According to r2SCAN+rVV10, (tert-butylimido)tris(dimethylamido)tantalum adsorbed on a full inhibitor layer of aniline (bound by aniline → C6H6N* + ½ H2; 2.0 per nm²) on clean (110) surface of tungsten (1.48 nm² surface unit cell) has a shortest distance from the molecule's H to the surface's W of 2.59 Å, a height of the precursor's Ta above the undisturbed layer's top heavy atom of 3.5 Å and a net Bader charge of the adsorbed molecule of -0.04 e.